formula  symmetry  case  theory  remark  result
Al5Co2MnPtCu  Pm  -  PET-OMat-S (machine-learned potential)  -  lowest optical-branch frequency at the BZ center (negative for an imaginary mode) 87.87 cm-1
AlInGa2O6  R3, no. 146  -  PBEsol  -  density 6.192 g/cc; average nearest-neighbour interatomic distance 1.934 Å; unit-cell edge length a 5.072 Å; unit-cell edge length c 13.62 Å; avg. NN distance at the Al site (6 neighbors) 1.929 Å
Nd2Zn3Tl3  Pmmm, no. 47  -  PET-OMat-S (machine-learned potential)  -  bulk elastic modulus 50 GPa
In2AlGaO6  R3, no. 146  (0001) in-plane biaxial strain of -1%  PBEsol  -  calculated energy gap 1.98 eV
TlGaTe2  -  2D form, uniaxially strained in-plane by +0.75%, normal to a shortest lattice vector  PBEsol  -  calculated energy gap 0.63 eV
AuCu5Sn6  P-3m1, no. 164  at 8 GPa  optB88-vdW  -  calculated energy gap 0.00 eV
TaV3C4  Pm-3m, no. 221  -  PBEsol  -  average DOS within approximately ±0.2 eV of the Fermi level 0.534 states/eV per atom; polycrystalline shear modulus in the Voigt-Reuss-Hill approximation 229.3 GPa; Hill-averaged Young's modulus 557.3 GPa; elastic stiffness coefficient c11 720.7 GPa; elastic stiffness coefficient c12 128.4 GPa; elastic stiffness coefficient c44 193.1 GPa
ordered PtSe1.75Te0.25  Cm, no. 8  (001) in-plane biaxial strain of -0.8%  rev-vdW-DF2  -  atomic volume 21.0 Å³ per atom
ordered Sn0.375Ge0.625  Pm, no. 6  -  r2SCAN  -  atomic volume 27.3 Å³ per atom
ordered Ge0.75Si0.25  P3m1, no. 156  -  PBE  -  unit-cell edge length a 4.004 Å; unit-cell edge length c 13.14 Å; density 4.480 g/cc; average nearest-neighbour interatomic distance 2.444 Å; d_min(Ge–first shell) 2.414 Å; first-shell Ge bond distance (max.) 2.499 Å
FeInGaO4  R3m, no. 160  -  rVV10  not the ground state; doubtful: it includes the strain energy of another functional's geometry  E_f -1.62 eV atom⁻¹
Li3NbO4  Pnma, no. 62  -  PET-OMat-S+D3(BJ) (machine-learned potential)  -  bulk elastic modulus 57 GPa